Compound; Symmetry; Functional; Remark; Formation energy from the elements [eV per atom]
Cs3RbPd2H4; Amm2; DFT-r2SCAN; -; -0.3
YbPd₃B₂; P6/mmm, hexagonal; MS2; doubtful: it includes the strain energy of another functional's geometry; -0.4
CdSbO2Cl; C2/m; SOGGA; -; -1.2
Au₄In₃Sn₃Sb₂; R3m, rhombohedral; PET-OMAD-S (machine-learned potential); -; -0.1
BaCa₃O₄; Pm-3m, cubic; SCAN+rVV10; -; -3.0
ScHSSe; Cmc2₁, orthorhombic; RPA@r2SCAN; -; -1.3
SnAu₂Cl₈; P-1, triclinic; r2SCAN+D3(BJ); -; -0.6
Ag₂AsPO₆; C2/m, monoclinic; DFT-PBEsol; -; -1.2
BaAg2SiS3Se; Cmm2; DFT-HSE06; -; -1.0
Ca2TiO4; I4/mmm; DFT-PBEsol; -; -3.2
HfScRu; Pmmm; DFT-PBEsol; -; -0.4
ReNCl; P4/nmm, tetragonal; DFT-PBEsol; -; 0.3